CCuTa₄ (Cm) by PET-MAD, harmonic, on a structure that the potential relaxed and DFT didn't → lowest optical phonon at Γ (negative if imaginary) by a learned potential 9 cm⁻¹, highest phonon at Γ without the LO shift by a learned potential 727 cm⁻¹, lowest phonon among the waves that double the cell (negative if imaginary) by a learned potential 5 cm⁻¹, most imaginary phonon (negative, or 0 if there is none) by a learned potential 0 cm⁻¹, top of the phonon spectrum by a learned potential 744 cm⁻¹, mean phonon frequency by a learned potential 218 cm⁻¹
IrMoO₅ (P1̄) by PET-OMat, harmonic, on a structure that the potential relaxed and DFT didn't → lowest optical phonon at Γ (negative if imaginary) by a learned potential 27 cm⁻¹, highest phonon at Γ without the LO shift by a learned potential 925 cm⁻¹, lowest phonon among the waves that double the cell (negative if imaginary) by a learned potential 11 cm⁻¹, most imaginary phonon (negative, or 0 if there is none) by a learned potential 0 cm⁻¹, top of the phonon spectrum by a learned potential 965 cm⁻¹, mean phonon frequency by a learned potential 391 cm⁻¹
CHf₂O₂ (P2₁/m) by PET-MAD, harmonic, on a structure that the potential relaxed and DFT didn't → lowest optical phonon at Γ (negative if imaginary) by a learned potential 22 cm⁻¹, highest phonon at Γ without the LO shift by a learned potential 698 cm⁻¹, lowest phonon among the waves that double the cell (negative if imaginary) by a learned potential 10 cm⁻¹, most imaginary phonon (negative, or 0 if there is none) by a learned potential 0 cm⁻¹, top of the phonon spectrum by a learned potential 731 cm⁻¹, mean phonon frequency by a learned potential 359 cm⁻¹
Cu₂MoO₃ (P2₁/m) by PET-MAD, harmonic, on a structure that the potential relaxed and DFT didn't → lowest optical phonon at Γ (negative if imaginary) by a learned potential -144 cm⁻¹, highest phonon at Γ without the LO shift by a learned potential 983 cm⁻¹, lowest phonon among the waves that double the cell (negative if imaginary) by a learned potential -144 cm⁻¹, most imaginary phonon (negative, or 0 if there is none) by a learned potential -144 cm⁻¹, top of the phonon spectrum by a learned potential 1020 cm⁻¹
HfLaMnO₅ (Pbam) by PET-OMat, harmonic, on a structure that the potential relaxed and DFT didn't → lowest optical phonon at Γ (negative if imaginary) by a learned potential 55 cm⁻¹, highest phonon at Γ without the LO shift by a learned potential 683 cm⁻¹, lowest phonon among the waves that double the cell (negative if imaginary) by a learned potential 51 cm⁻¹, most imaginary phonon (negative, or 0 if there is none) by a learned potential 0 cm⁻¹, top of the phonon spectrum by a learned potential 684 cm⁻¹, mean phonon frequency by a learned potential 319 cm⁻¹
Ga₂PdSe₄ (Pnnm) by PET-MAD, harmonic, on a structure that the potential relaxed and DFT didn't → lowest optical phonon at Γ (negative if imaginary) by a learned potential 28 cm⁻¹, highest phonon at Γ without the LO shift by a learned potential 289 cm⁻¹, lowest phonon among the waves that double the cell (negative if imaginary) by a learned potential 15 cm⁻¹, most imaginary phonon (negative, or 0 if there is none) by a learned potential 0 cm⁻¹, top of the phonon spectrum by a learned potential 289 cm⁻¹, mean phonon frequency by a learned potential 153 cm⁻¹
B₄Lu₂O₉ (P1̄) by a learned potential, harmonic, on a structure that the potential relaxed and DFT didn't → lowest optical phonon at Γ (negative if imaginary) by a learned potential 95 cm⁻¹, highest phonon at Γ without the LO shift by a learned potential 1406 cm⁻¹, lowest phonon among the waves that double the cell (negative if imaginary) by a learned potential 67 cm⁻¹, most imaginary phonon (negative, or 0 if there is none) by a learned potential 0 cm⁻¹, top of the phonon spectrum by a learned potential 1448 cm⁻¹, mean phonon frequency by a learned potential 598 cm⁻¹
In₃Ni₂Sc₄Si (Amm2) by PET-OMat, harmonic, on a structure that the potential relaxed and DFT didn't → lowest optical phonon at Γ (negative if imaginary) by a learned potential 69 cm⁻¹, highest phonon at Γ without the LO shift by a learned potential 399 cm⁻¹, lowest phonon among the waves that double the cell (negative if imaginary) by a learned potential 24 cm⁻¹, most imaginary phonon (negative, or 0 if there is none) by a learned potential 0 cm⁻¹, top of the phonon spectrum by a learned potential 399 cm⁻¹, mean phonon frequency by a learned potential 161 cm⁻¹
HfNi₂O₅ (Pbam) by PET-OMat, harmonic, on a structure that the potential relaxed and DFT didn't → lowest optical phonon at Γ (negative if imaginary) by a learned potential 75 cm⁻¹, highest phonon at Γ without the LO shift by a learned potential 708 cm⁻¹, lowest phonon among the waves that double the cell (negative if imaginary) by a learned potential 58 cm⁻¹, most imaginary phonon (negative, or 0 if there is none) by a learned potential 0 cm⁻¹, top of the phonon spectrum by a learned potential 711 cm⁻¹, mean phonon frequency by a learned potential 380 cm⁻¹
BNi₇ (C2/m) by PET-OMat, harmonic, on a structure that the potential relaxed and DFT didn't → lowest optical phonon at Γ (negative if imaginary) by a learned potential 18 cm⁻¹, highest phonon at Γ without the LO shift by a learned potential 587 cm⁻¹, lowest phonon among the waves that double the cell (negative if imaginary) by a learned potential 8 cm⁻¹, most imaginary phonon (negative, or 0 if there is none) by a learned potential 0 cm⁻¹, top of the phonon spectrum by a learned potential 648 cm⁻¹, mean phonon frequency by a learned potential 241 cm⁻¹
InN₆Ta₃ (Ia3̄) by PET-MAD, harmonic, on a structure that the potential relaxed and DFT didn't → lowest optical phonon at Γ (negative if imaginary) by a learned potential 95 cm⁻¹, highest phonon at Γ without the LO shift by a learned potential 832 cm⁻¹, lowest phonon among the waves that double the cell (negative if imaginary) by a learned potential 64 cm⁻¹, most imaginary phonon (negative, or 0 if there is none) by a learned potential 0 cm⁻¹, top of the phonon spectrum by a learned potential 847 cm⁻¹, mean phonon frequency by a learned potential 375 cm⁻¹
O₅SbY₂ (P1̄) by PET-MAD, harmonic, on a structure that the potential relaxed and DFT didn't → lowest optical phonon at Γ (negative if imaginary) by a learned potential 52 cm⁻¹, highest phonon at Γ without the LO shift by a learned potential 786 cm⁻¹, lowest phonon among the waves that double the cell (negative if imaginary) by a learned potential 23 cm⁻¹, most imaginary phonon (negative, or 0 if there is none) by a learned potential 0 cm⁻¹, top of the phonon spectrum by a learned potential 795 cm⁻¹, mean phonon frequency by a learned potential 331 cm⁻¹